First-principles data

Task: estimate the optB86b-vdW result for the (10-11) surface of TiAg2 [P6/mmm] (11.1 Å film) (remark: doubtful: it includes the strain energy of another functional's geometry).
Answer: surface energy 1.48 J/m2